- ordered CsCl0.5Br0.5 (space group R-3m, no. 166), (10-10) surface plane, 8.9 Å thick film: PBEsol electron affinity 1.90 eV
- w-BN: PBE lattice constant a 2.555 Å, lattice constant c 4.225 Å, density 3.450 g/cm³, mean distance to the nearest neighbour 1.567 Å, shortest distance between two atoms 1.567 Å [experiment: a = 2.55 Å (wurtzite, 300 K), density 3.48 g/cm³ (wurtzite, 300 K)]
- ordered Ga0.5Al0.5P (space group R3m, no. 160), neutral Al on the P site (next to 1 Al and 3 Ga), 28-atom simulation cell: PBEsol (remark: doubtful: the moment doesn't fit the electron count, so bands are partly filled on this k-mesh) net spin moment of the cell 1.743 μB, largest spin moment on one atom 0.154 μB
- BiSb3Se3Te3 (space group Cm, no. 8): PBE+D3(BJ) calculated widest gap near the Fermi level 0.264 eV, calculated gap between filled and empty levels 0.264 eV